{"formula": "Pt₄Si (platinum silicide)", "sg": "P4/nmm, no. 129", "xc": "r2SCAN meta-GGA", "shortest Pt–Si distance [Å]": 2.41, "Pt–Pt nearest-neighbor distance [Å]": 2.79}
{"formula": "Ni9Rh2Cu", "sg": "P4/mmm", "xc": "r2SCAN meta-GGA", "shortest Ni–Cu distance [Å]": 2.48, "Ni–Ni nearest-neighbor distance [Å]": 2.48, "shortest Ni–Rh distance [Å]": 2.51}
{"formula": "Ge2 Se4 Si1", "sg": "P2₁/c, no. 14", "xc": "r2SCAN+rVV10", "shortest Si–Se distance [Å]": 2.27, "shortest Ge–Se distance [Å]": 2.56}
{"formula": "Rb₂KPuF₆ (rubidium potassium plutonium fluoride)", "sg": "C2/m, no. 12", "xc": "r2SCAN+U", "shortest Pu–F distance [Å]": 2.28, "shortest K–F distance [Å]": 2.59, "shortest Rb–F distance [Å]": 2.78}
{"formula": "LaY₂In₂ intermetallic", "sg": "P1̄, no. 2", "xc": "r2SCAN meta-GGA", "In–In nearest-neighbor distance [Å]": 3.12, "shortest Y–In distance [Å]": 3.17, "shortest La–In distance [Å]": 3.27}
{"formula": "ordered Sr₀.₅Ca₀.₅I₂", "sg": "P2/m, no. 10", "xc": "r2SCAN+rVV10", "shortest Ca–I distance [Å]": 3.13, "shortest Sr–I distance [Å]": 3.26}
{"formula": "La8SnBi5", "sg": "I-4", "xc": "r2SCAN+rVV10", "shortest La–Sn distance [Å]": 3.22, "shortest La–Bi distance [Å]": 3.27}
{"formula": "TbTmS₄ (terbium thulium sulfide)", "sg": "Cm, no. 8", "xc": "r2SCAN meta-GGA", "S–S nearest-neighbor distance [Å]": 2.07, "shortest Tm–S distance [Å]": 2.69, "shortest Tb–S distance [Å]": 2.74}
{"formula": "Ba6Ga5N", "sg": "R-3c", "xc": "r2SCAN meta-GGA", "Ga–Ga nearest-neighbor distance [Å]": 2.68, "shortest Ba–N distance [Å]": 2.73}
{"formula": "CaHfPt2", "sg": "P4/mmm", "xc": "r2SCAN meta-GGA", "shortest Hf–Pt distance [Å]": 2.79, "shortest Ca–Pt distance [Å]": 3.17}
{"formula": "C6H8CdI2N4", "sg": "C2/c", "xc": "r2SCAN+rVV10", "shortest N–H distance [Å]": 1.02, "shortest C–H distance [Å]": 1.08, "shortest C–N distance [Å]": 1.33, "shortest Cd–N distance [Å]": 2.33, "shortest H–I distance [Å]": 2.76}
{"formula": "C₁₃H₂₀BNO₂", "sg": "P1̄, no. 2", "xc": "r2SCAN+rVV10", "shortest H–N distance [Å]": 1.04, "shortest C–H distance [Å]": 1.08, "C–C nearest-neighbor distance [Å]": 1.39, "shortest C–O distance [Å]": 1.41, "shortest B–O distance [Å]": 1.46}
{"formula": "MnAu₁₂Zn₃ intermetallic", "sg": "P6̄m2, no. 187", "xc": "r2SCAN meta-GGA", "Au–Au nearest-neighbor distance [Å]": 2.82, "shortest Au–Zn distance [Å]": 2.85, "shortest Mn–Au distance [Å]": 2.87}
{"formula": "Cs₄KCr₃Cl₁₂ (cesium potassium chromium chloride)", "sg": "I4/mmm, no. 139", "xc": "r2SCAN+U+rVV10", "shortest Cr–Cl distance [Å]": 2.31, "shortest K–Cl distance [Å]": 2.81, "shortest Cs–Cl distance [Å]": 3.65}
{"formula": "MgNiCuSn intermetallic", "sg": "F4̄3m, no. 216", "xc": "r2SCAN meta-GGA", "shortest Cu–Sn distance [Å]": 2.69, "shortest Mg–Ni distance [Å]": 2.69, "shortest Ni–Sn distance [Å]": 2.69}
{"formula": "Hf₅Ru₆In intermetallic", "sg": "Immm, no. 71", "xc": "r2SCAN meta-GGA", "shortest Hf–Ru distance [Å]": 2.76, "shortest Ru–In distance [Å]": 2.82}
{"formula": "YPd₄Sn intermetallic", "sg": "C2/m, no. 12", "xc": "r2SCAN meta-GGA", "shortest Pd–Sn distance [Å]": 2.79, "shortest Y–Pd distance [Å]": 2.87}
{"formula": "Na2Cu(SeO4)2", "sg": "P-1", "xc": "r2SCAN meta-GGA", "shortest Se–O distance [Å]": 1.63, "shortest Cu–O distance [Å]": 1.94, "shortest Na–O distance [Å]": 2.34}
{"formula": "SrZnSi (strontium zinc silicide)", "sg": "P6₃/mmc, no. 194", "xc": "r2SCAN meta-GGA", "shortest Zn–Si distance [Å]": 2.45, "shortest Sr–Si distance [Å]": 3.35, "shortest Sr–Zn distance [Å]": 3.36}
{"formula": "Hf₄PtGa intermetallic", "sg": "P4/mcc, no. 124", "xc": "r2SCAN meta-GGA", "Ga–Ga nearest-neighbor distance [Å]": 2.69, "Pt–Pt nearest-neighbor distance [Å]": 2.69, "shortest Hf–Pt distance [Å]": 2.83}
{"formula": "FeAuTe₄ (iron gold telluride)", "sg": "C2/m, no. 12", "xc": "r2SCAN+rVV10", "shortest Fe–Te distance [Å]": 2.67, "shortest Au–Te distance [Å]": 2.70}
{"formula": "CuZnGa₂ intermetallic", "sg": "P2₁/m, no. 11", "xc": "r2SCAN meta-GGA", "shortest Cu–Zn distance [Å]": 2.46, "shortest Cu–Ga distance [Å]": 2.50}
{"formula": "H4 K1 P1", "sg": "Cmcm, no. 63", "xc": "r2SCAN meta-GGA", "H–H nearest-neighbor distance [Å]": 0.75, "shortest P–H distance [Å]": 1.43, "shortest K–H distance [Å]": 2.86}
{"formula": "Pd₄Ag₃Zn₂ intermetallic", "sg": "C2/m, no. 12", "xc": "r2SCAN meta-GGA", "shortest Pd–Zn distance [Å]": 2.66, "Ag–Ag nearest-neighbor distance [Å]": 2.73, "shortest Pd–Ag distance [Å]": 2.73}
{"formula": "Ti₅TaCo₆ intermetallic", "sg": "Cmmm, no. 65", "xc": "r2SCAN meta-GGA", "shortest Ti–Co distance [Å]": 2.58, "shortest Ta–Co distance [Å]": 2.61}
{"formula": "K₃CdF₇ (potassium cadmium fluoride)", "sg": "Cm, no. 8", "xc": "r2SCAN meta-GGA", "F–F nearest-neighbor distance [Å]": 1.96, "shortest Cd–F distance [Å]": 2.14, "shortest K–F distance [Å]": 2.57}
{"formula": "Br2 F3 Tl5", "sg": "C2/m, no. 12", "xc": "r2SCAN+rVV10", "shortest Tl–F distance [Å]": 2.38, "shortest Tl–Br distance [Å]": 3.28}
{"formula": "NaCl₅ (sodium chloride)", "sg": "Cm, no. 8", "xc": "r2SCAN+rVV10", "Cl–Cl nearest-neighbor distance [Å]": 2.01, "shortest Na–Cl distance [Å]": 2.68}
{"formula": "BaCu2Al", "sg": "R-3m", "xc": "r2SCAN meta-GGA", "shortest Cu–Al distance [Å]": 2.50, "shortest Ba–Cu distance [Å]": 3.16}
{"formula": "As1 Pd1 Se1", "sg": "Pca2₁, no. 29", "xc": "r2SCAN meta-GGA", "shortest As–Se distance [Å]": 2.43, "shortest Pd–As distance [Å]": 2.51}
{"formula": "Ag2 Cd1 Cl6 Ge1", "sg": "R3, no. 146", "xc": "r2SCAN+rVV10", "shortest Cd–Cl distance [Å]": 2.59, "shortest Ge–Cl distance [Å]": 2.61, "shortest Ag–Cl distance [Å]": 2.62}
{"formula": "Y₃V₂N₆ (yttrium vanadium nitride)", "sg": "I4/mmm, no. 139", "xc": "r2SCAN meta-GGA", "shortest V–N distance [Å]": 1.78, "shortest Y–N distance [Å]": 2.33}